| Crystal | Space group | Theory | Electronic density of states near the Fermi level (within about 0.4 eV) [states/eV per atom] |
|---|---|---|---|
| Pd3B | P6_322 | HSE | 0.255 |